Simulation summary

r²SCAN+rVV10//rev-vdW-DF2 run on additional H adatom on Al/Ni-terminated NiAl(110) already covered with 11.0 H per nm², surface cell area 1.64 nm² (remark: the same calculation in rev-vdW-DF2 missed its lab check on clean surfaces; the clean surface's cell may differ in width) finished: adsorption energy difference from the bare surface (positive if weaker) = 0.36 eV